r²SCAN run on an Al vacancy near the interface of Si3N4 on the polar faces of Al0.25Ga0.75N, 3.9 Å into the Al0.25Ga0.75N from interface 2, the N face, (000-1), of Al0.25Ga0.75N against Si3N4, at a site bonded to 4 N (remark: one site in one model; a nearby site is lower; a lower state of another sort isn't counted; the defect moves or rebonds away from this site; not converged with the cell's size; the same calculation in HSE06 missed its lab check) finished: ε(-2/-3) − E_VBM, Al0.25Ga0.75N = 1.93 eV
HISS run on a Ga vacancy near the interface of SiO2 on the polar faces of Al0.25Ga0.75N, 5.8 Å into the Al0.25Ga0.75N from interface 1, the metal face, (0001), of Al0.25Ga0.75N against SiO2, at a site bonded to 4 N (remark: one site in one model; a metastable level in HSE06; a broken-symmetry spin state; the same calculation in HSE06 missed its lab check) finished: ε(+1/0) − E_VBM, Al0.25Ga0.75N = 0.97 eV